DFT results

MnCo5Tl6 (#65), +1% biaxial strain parallel to (001); MACE-MPA-0 (machine-learned potential); energy relative to the unstrained structure: 0.740 meV per atom; average in-plane stress (σxx + σyy)/2 (tensile > 0): 0.692 GPa
CsLaSTe (#160), -3.6% biaxial strain parallel to (0001); N12; energy relative to the unstrained structure: 20.09 meV per atom; average in-plane stress (σxx + σyy)/2 (tensile > 0): -2.387 GPa
orthorhombic CaZrO3 (Pnma), +0.8% biaxial strain in the (010) plane; rigid-ion Morse (force field); energy relative to the unstrained structure: 2.082 meV per atom; average in-plane stress (σxx + σyy)/2 (tensile > 0): 3.177 GPa
BeP2 (#14), +0.5% biaxial strain parallel to (010); CHGNet 0.3.0 (machine-learned potential); energy relative to the unstrained structure: 0.406 meV per atom; average in-plane stress (σxx + σyy)/2 (tensile > 0): 0.523 GPa
Zr4Te5S (#12), +1.5% biaxial strain parallel to (010); PBEsol; energy relative to the unstrained structure: 4.381 meV per atom; average in-plane stress (σxx + σyy)/2 (tensile > 0): 1.826 GPa
Pb2CdSSe2 (I4mm), +0.8% biaxial strain in the (001) plane; r²SCAN; energy relative to the unstrained structure: 1.065 meV per atom; average in-plane stress (σxx + σyy)/2 (tensile > 0): 0.911 GPa
Bi2Si3O9 (#176), -1.5% biaxial strain parallel to (10-10); SevenNet-l3i5 (machine-learned potential); energy relative to the unstrained structure: 2.305 meV per atom; average in-plane stress (σxx + σyy)/2 (tensile > 0): -1.766 GPa
Cu2ZnGeSe4 (#31), +1.6% biaxial strain parallel to (100); PET-OMAD-S (machine-learned potential); energy relative to the unstrained structure: 3.879 meV per atom; average in-plane stress (σxx + σyy)/2 (tensile > 0): 1.787 GPa
SrIrNi (Imma), -0.8% uniaxial strain along [100]; PET-OMat-S (machine-learned potential); energy relative to the unstrained structure: 0.640 meV per atom; uniaxial tensile stress (negative in compression): -1.408 GPa
Fe5Ir (#38), [100]–[001] shear strain: +0.75%; SevenNet-0 (machine-learned potential) (remark: doubtful: it relaxed to a cell whose proportions differ from the given one's by over 8%); energy relative to the unstrained structure: 0.076 meV per atom; shear stress: 0.267 GPa
V3Zn2 (I4/mmm), +1.5% uniaxial strain along [110]; PET-MAD-S 1.6 (machine-learned potential); energy relative to the unstrained structure: -0.627 meV per atom; uniaxial tensile stress (negative in compression): -0.981 GPa
C (#166), uniaxial strain ∥ [0001]: +1%, transverse dimensions constant; vdW-DF3-opt1; energy relative to the unstrained structure: -0.046 meV per atom; uniaxial tensile stress (negative in compression): 0.411 GPa